## fluorite calcium fluoride, phosphorus-on-fluorine substitution
DFT-HSE06 results
remark: the host's gap may be too narrow
(2+/4+) CTL above the VBM: 3.97 eV
(2+/4+) CTL below the CBM: 5.48 eV
(1+/2+) CTL above the VBM: 4.63 eV
(1+/2+) CTL below the CBM: 4.81 eV
(0/1+) CTL above the VBM: 5.26 eV
(0/1+) CTL below the CBM: 4.18 eV

## ZnTe [F-43m], Sn on Zn's site, in the growth that favours it most, with chemical potentials relative to the elements of 0 eV for Sn and -0.51 eV for Zn
r2SCAN+rVV10 with HSE06 band edges results
remark: not checked against measurements
formation energy in the +2 charge state with the Fermi level at the valence band maximum: -0.17 eV
formation energy in the +1 charge state with the Fermi level at the valence band maximum: 0.47 eV
formation energy in the 0 charge state with the Fermi level at the valence band maximum: 1.51 eV
formation energy in the -1 charge state with the Fermi level at the valence band maximum: 3.92 eV
formation energy in the -2 charge state with the Fermi level at the valence band maximum: 6.14 eV
defect formation energy with E$_F$ halfway between the VBM and CBM: 1.51 eV